Simulation summary

clean arsenic-terminated silicon (001) surface, 2×1, reaction P (adatom) + As (top layer) → P (top layer) + As (adatom) (incorporation of an adatom), 2.36 nm² cell by r2SCAN+rVV10 -> mean bond length ⟨d(P–host)⟩ in the adatom configuration 2.31 angstrom, bond length averaged over the top-layer P atom's bonds to the host lattice 2.31 angstrom
H-covered (11-20) face of 4H-SiC, neutral P atom on Si's site, 1.07 nm² cell by r2SCAN+rVV10 -> average bond length between P in the outermost atomic layer and its host neighbors 2.06 angstrom, average bond length between P in the second atomic layer and its host neighbors 1.82 angstrom, mean P–host bond length d_avg at a site in the third atomic layer 1.82 angstrom, mean length of the P atom's bonds to the host (in the fourth atomic layer) 1.81 Å, mean length of the P atom's bonds to the host (in the fifth atomic layer) 1.82 Å, mean length of the P atom's bonds to the host (in the top atomic layer, without that site's H) 1.88 Å
clean GaAs(001)-β2(2×4), neutral P atom on As's site, 2.55 nm² cell by r2SCAN+rVV10 -> average bond length between P in the outermost atomic layer and its host neighbors 2.37 angstrom, mean length of the P atom's bonds to the host (in the third atomic layer (a fourfold site)) 2.35 Å, mean length of the P atom's bonds to the host (in the third atomic layer (a threefold site next to one anion)) 2.37 Å, mean length of the P atom's bonds to the host (in the fifth atomic layer) 2.36 Å, mean length of the P atom's bonds to the host (in the seventh atomic layer) 2.37 Å
clean Si(001)-2×1, with its top layer of Sb, neutral P atom on Si's site, 2.36 nm² cell by r2SCAN+rVV10 -> average bond length between P in the second atomic layer and its host neighbors 2.47 angstrom, mean length of the P atom's bonds to the host (in the third atomic layer (between the dimer rows)) 2.36 Å, mean length of the P atom's bonds to the host (in the fourth atomic layer (between the dimer rows)) 2.36 Å, mean length of the P atom's bonds to the host (in the fourth atomic layer (under a dimer row)) 2.33 Å, d_avg of the P–host bonds with P in atomic layer 6 2.35 angstrom, mean length of the P atom's bonds to the host (in the ninth atomic layer) 2.35 Å
biaxially strained (+1.5%) clean Si(001)-(2×1), reaction P (adatom) + Si (top layer) → P (top layer) + Si (adatom) (incorporation of an adatom), 2.44 nm² cell by r2SCAN+rVV10 -> mean bond length ⟨d(P–host)⟩ in the adatom configuration 2.28 angstrom, bond length averaged over the top-layer P atom's bonds to the host lattice 2.31 angstrom
clean Si(001)-(2×1) whose top two atomic layers are Ge, neutral P atom on Si's site, 2.36 nm² cell by r2SCAN+rVV10 -> mean length of the P atom's bonds to the host (in the third atomic layer (between the dimer rows)) 2.38 Å, mean length of the P atom's bonds to the host (in the third atomic layer (under a dimer row)) 2.34 Å, mean length of the P atom's bonds to the host (in the fourth atomic layer (between the dimer rows)) 2.35 Å, mean length of the P atom's bonds to the host (in the fourth atomic layer (under a dimer row)) 2.32 Å, d_avg of the P–host bonds with P in atomic layer 6 2.34 angstrom, mean length of the P atom's bonds to the host (in the ninth atomic layer) 2.34 Å